DFT results

ZrO$_{2}$ (space group P4$_{2}$/nmc), tetragonal structure, in tension along [110], other stresses relaxed
functional: r²SCAN
remark: past the first instability in r2SCAN
shortest interatomic distance d(Zr–O) at the highest stress for pairs that were neighbours before straining: 2.29 angstrom
maximum Zr–O bond length at peak stress (bonds as defined in the unstrained crystal): 3.22 angstrom